* hexagonal Hf₃Ru₃As₂P (space group P-6): PBE DOS within ~0.2 eV of E_F 0.550 states/eV per atom
* PbTi2GeO6 (space group P4mm): rev-vdW-DF2 computed lowest direct band-gap energy E_dir 2.505 eV